First-principles data

Calculations on ScGaY2N4 (P-42m) with GGA-PBEsol yield an elastic Debye temperature θD of 353.8 K.
Calculations on Li2TaNbO6 (R-3) with GGA-PBE yield an elastic Debye temperature θD of 608.2 K.
Calculations on GaInY2N4 (P2/m) with LDA yield an elastic Debye temperature θD of 461.6 K.
With PET-OMAD-S (machine-learned potential), we obtain for ordered Ga0.6In0.4P (R3m) an elastic Debye temperature θD of 335.4 K.
Calculations on SnGe3Si2N8 (Pm) with MACE-MPA-0 (machine-learned potential) yield an elastic Debye temperature θD of 525.8 K.
Calculations on Al3PAs2 (P3m1) (using the Ga3PAs2 cell parameters) with GGA-PBEsol yield an elastic Debye temperature θD of 419.5 K.
Calculations on Mg3P2 (P-3m1) with PBE+D3 yield an elastic Debye temperature θD of 454.4 K.
In experiments on Si (phase not stated), the Debye temperature is 645 K (low temperature limit). With PW91, we obtain for hexagonal diamond elemental silicon (P6_3/mmc) an elastic Debye temperature θD of 628.5 K.
With GGA-PBEsol, we obtain for Cd3HgZnSe5 (Cm) an elastic Debye temperature θD of 186.3 K.
Calculations on ordered Hf0.5Ti0.5N (P4/mmm) with r²SCAN yield an elastic Debye temperature θD of 646.0 K.
In the lab, TaB2 (P6/mmm) shows a Debye temperature of 452 K (calorimetric, low temperature, acoustic modes only convention, low-temperature heat capacity). With GGA-PBE, we obtain for AlB2-type tantalum diboride an elastic Debye temperature θD of 638.1 K.
With GGA-PBE, we obtain for Ga4P2AsSb (Cm) an elastic Debye temperature θD of 338.3 K.
With GGA-PBEsol, we obtain for rock-salt chromium(III) nitride (remark: not the ground state) an elastic Debye temperature θD of 634.5 K.
Calculations on orthorhombic CaCl2 (Pnnm) with GGA-PBEsol yield an elastic Debye temperature θD of 258.1 K.
Calculations on Cd2SiMoO7 (Cm) with GGA-PBEsol yield an elastic Debye temperature θD of 351.3 K.
With GGA-PBEsol, we obtain for caustic soda (Pbcm) an elastic Debye temperature θD of 445.3 K.